First-principles data

Compound, System, Functional, CQ(⁶⁹Ga) [MHz], Voronoi spin population of the atom [electrons]
GaN, "H_i-v_Ga complex, charge -1, spin 1/2, about C1 symmetry, nucleus: Ga with 4 N at 1.93 to 1.96 Å, 1.93 Å from the atom with the most spin", DD-PBE0 on HSE06 geometries, 13.5, -0.005